| Formula | System | Method | Remark | Initial-state chemical shift of the Ga 1s binding energy from its mean in the defect-free film [eV] | Initial-state Ga 1s core-level binding energy shift relative to the same atom in the defect-free structure [eV] |
|---|---|---|---|---|---|
| amorphous In-Ga mixed oxide with a molar In-to-Ga ratio of 1:2 | Ga atom (neighbours O at 1.95, 1.97, 1.98 and 2.12 Å; H at 1.59 Å; nearest metal Ga at 3.02 Å; 1.59 Å from the defect) at an O vacancy holding two H (charge 0; as two H on metals; the missing O was bonded to 3 Ga; nearest metals Ga at 1.9 Å, Ga at 2.3 Å, Ga at 2.4 Å, Ga at 2.9 Å and Ga at 3.0 Å) | DFT-r2SCAN | not checked against measurements; a learned potential made the glass; with the core hole its sign may differ | 0.07 | -0.36 |
| InGaZnO4 in a low-density amorphous state at 5.53 g/cm³ | Ga atom (with a share of the trapped electrons; neighbours O at 1.87, 1.91 and 1.92 Å; nearest metal Zn at 2.49 Å; 1.89 Å from the defect) at an O vacancy holding one H (charge -1; as H on metal; the missing O was bonded to 1 Ga and 2 Zn; nearest metals Zn at 1.2 Å, Zn at 1.8 Å, Ga at 1.9 Å, Zn at 3.3 Å and Ga at 3.8 Å) | DFT-r2SCAN | not checked against measurements; a learned potential made the glass; it may ionize in a larger cell; metals trap two of the electrons, and in HSE06 such forms are almost never as stable as charge +1; without the cell's charged background, about 0.2 eV higher per unit of positive charge; with the core hole its sign may differ | -0.66 | 0.01 |
| amorphous In-Ga mixed oxide with a molar In-to-Ga ratio of 1:5 | Ga atom (neighbours O at 1.82, 1.85, 1.90 and 1.90 Å; nearest metal Ga at 3.11 Å; 2.47 Å from the defect) at interstitial H (charge +1; as a hydroxyl; nearest metals Ga at 2.3 Å, Ga at 2.5 Å, Ga at 2.6 Å, Ga at 3.0 Å and Ga at 3.2 Å) | DFT-r2SCAN | not checked against measurements; a learned potential made the glass; without the cell's charged background, about 0.2 eV higher per unit of positive charge; with the core hole its sign may differ | 0.27 | 0.77 |
| a-In–Ga–Zn–O with cation ratio In:Ga:Zn = 1:2:1 | Ga atom (neighbours O at 1.83, 1.84 and 1.84 Å; H at 1.60 Å; nearest metal Zn at 2.93 Å; 1.6 Å from the defect) at an O vacancy holding two H (charge 0; as two H on metals; the missing O was bonded to 2 Ga and 1 Zn; nearest metals Zn at 1.7 Å, Ga at 1.9 Å, Ga at 2.1 Å, Ga at 3.1 Å and Zn at 3.3 Å) | DFT-r2SCAN | not checked against measurements; a learned potential made the glass; with the core hole its sign may differ | 0.43 | 0.53 |
| amorphous Ga-Zn mixed oxide with a molar Ga-to-Zn ratio of 5:1 | Ga atom (bonded to 5 O; to 4 O without the defect; 2.45 Å from the defect) at interstitial H (charge +1; as a hydroxyl; nearest metals Ga at 2.4 Å, Ga at 2.4 Å, Ga at 2.5 Å, Ga at 2.9 Å and Zn at 3.1 Å) | DFT-r2SCAN | not checked against measurements; a learned potential made the glass; without the cell's charged background, about 0.2 eV higher per unit of positive charge; with the core hole its sign may differ | 0.67 | 0.46 |
| Ga2O3 with an amorphous structure | Ga atom (bonded to 4 O; 3.82 Å from the defect) at an O vacancy (charge 0; the missing O was bonded to 3 Ga; nearest metals Ga at 1.7 Å, Ga at 1.7 Å, Ga at 2.1 Å, Ga at 3.1 Å and Ga at 3.2 Å) | DFT-r2SCAN | not checked against measurements; a learned potential made the glass; with the core hole its sign may differ | -0.32 | -0.28 |
| amorphous In-Ga-Zn oxide (In:Ga:Zn = 1:3:2) | Ga atom (bonded to 3 O and 1 H; to 4 O without the defect; 1.45 Å from the defect) at an O vacancy holding one H (charge -1; as H on metal; the missing O was bonded to 2 Ga and 1 Zn; nearest metals Ga at 1.5 Å, Ga at 1.6 Å, Zn at 2.0 Å, Ga at 3.5 Å and Zn at 3.5 Å) | DFT-r2SCAN | not checked against measurements; a learned potential made the glass; metals trap two of the electrons, and in HSE06 such forms are almost never as stable as charge +1; without the cell's charged background, about 0.2 eV higher per unit of positive charge; with the core hole its sign may differ | 0.01 | 0.07 |
| amorphous In-Ga oxide (In:Ga = 1:1) | Ga atom (neighbours O at 1.81, 1.83, 1.83 and 1.84 Å; nearest metal Ga at 3.10 Å; 2.43 Å from the defect) at interstitial H (charge +1; as a hydroxyl; nearest metals Ga at 2.4 Å, Ga at 2.5 Å, In at 2.6 Å, In at 2.6 Å and In at 2.7 Å) | DFT-r2SCAN | not checked against measurements; a learned potential made the glass; without the cell's charged background, about 0.2 eV higher per unit of positive charge; with the core hole its sign may differ | 0.15 | 0.25 |
| amorphous Ga-Zn mixed oxide with a molar Ga-to-Zn ratio of 2:1 | Ga atom (bonded to 4 O; 3.59 Å from the defect) at an O vacancy (charge 0; the missing O was bonded to 2 Ga and 1 Zn; nearest metals Ga at 1.5 Å, Ga at 1.6 Å, Zn at 3.3 Å, Ga at 3.3 Å and Ga at 3.5 Å) | DFT-r2SCAN | not checked against measurements; a learned potential made the glass; with the core hole its sign may differ | 0.10 | 0.15 |
| a-In–Ga–Zn–O with cation ratio In:Ga:Zn = 1:3:6 | Ga atom (bonded to 4 O; 2.82 Å from the defect) at interstitial H (charge +1; as a hydroxyl; nearest metals Zn at 2.4 Å, Zn at 2.4 Å, Zn at 2.5 Å, In at 2.8 Å and Ga at 2.8 Å) | DFT-r2SCAN | not checked against measurements; a learned potential made the glass; includes a lasting rearrangement of the glass; without the cell's charged background, about 0.2 eV higher per unit of positive charge; with the core hole its sign may differ | -0.21 | 0.00 |
| a-In–Ga–Zn–O with cation ratio In:Ga:Zn = 1:4:1 | Ga atom (neighbours O at 1.89, 1.93, 1.95, 2.01 and 2.28 Å; H at 1.77 Å; nearest metal Ga at 2.97 Å; 1.77 Å from the defect) at interstitial H (charge -1; as H on metal; nearest metals Ga at 1.8 Å, In at 1.9 Å, Ga at 2.2 Å, Ga at 3.2 Å and Ga at 3.3 Å) | DFT-r2SCAN | not checked against measurements; a learned potential made the glass; usually not the lowest form at this charge; includes a lasting rearrangement of the glass; without the cell's charged background, about 0.2 eV higher per unit of positive charge; with the core hole its sign may differ | -0.10 | 0.00 |
| amorphous Ga-Zn mixed oxide with a molar Ga-to-Zn ratio of 1:5 | Ga atom (bonded to 4 O; 3.77 Å from the defect) at interstitial H (charge -1; as H on metal; nearest metals Zn at 1.7 Å, Zn at 2.0 Å, Zn at 2.4 Å, Zn at 2.5 Å and Zn at 2.9 Å) | DFT-r2SCAN | not checked against measurements; a learned potential made the glass; usually not the lowest form at this charge; without the cell's charged background, about 0.2 eV higher per unit of positive charge; with the core hole its sign may differ | -0.08 | -0.18 |
| amorphous In-Ga-Zn oxide (In:Ga:Zn = 2:3:1) | Ga atom (bonded to 5 O; 3.10 Å from the defect) at an O vacancy holding two H (charge +2; as one H on metal and a hydroxyl; the missing O was bonded to 1 In and 2 Ga; nearest metals Ga at 1.9 Å, In at 1.9 Å, Ga at 3.1 Å, Ga at 3.2 Å and Ga at 3.6 Å) | DFT-r2SCAN | not checked against measurements; a learned potential made the glass; includes a lasting rearrangement of the glass; without the cell's charged background, about 0.2 eV higher per unit of positive charge; with the core hole its sign may differ | 0.38 | 0.05 |
| amorphous In-Ga-Zn oxide (In:Ga:Zn = 3:1:1) | Ga atom (bonded to 5 O; 3.40 Å from the defect) at interstitial H (charge +1; as a hydroxyl; nearest metals Zn at 2.2 Å, In at 2.4 Å, In at 2.6 Å, Ga at 2.6 Å and In at 2.9 Å) | DFT-r2SCAN | not checked against measurements; a learned potential made the glass; without the cell's charged background, about 0.2 eV higher per unit of positive charge; with the core hole its sign may differ | 0.18 | 0.09 |
| amorphous In-Ga mixed oxide with a molar In-to-Ga ratio of 2:1 | Ga atom (bonded to 5 O; 3.98 Å from the defect) at an O vacancy (charge +2; the missing O was bonded to 4 In; nearest metals In at 2.2 Å, In at 2.3 Å, In at 2.3 Å, In at 2.5 Å and In at 3.6 Å) | DFT-r2SCAN | not checked against measurements; a learned potential made the glass; without the cell's charged background, about 0.2 eV higher per unit of positive charge; with the core hole its sign may differ | 0.22 | 0.30 |
| a-In–Ga–Zn–O with cation ratio In:Ga:Zn = 1:1:2 | Ga atom (bonded to 4 O; 3.00 Å from the defect) at interstitial H (charge -1; as H on metal; nearest metals Zn at 1.6 Å, In at 1.9 Å, Ga at 2.5 Å, Ga at 3.0 Å and Ga at 3.4 Å) | DFT-r2SCAN | not checked against measurements; a learned potential made the glass; usually not the lowest form at this charge; includes a lasting rearrangement of the glass; without the cell's charged background, about 0.2 eV higher per unit of positive charge; with the core hole its sign may differ | -0.26 | -0.09 |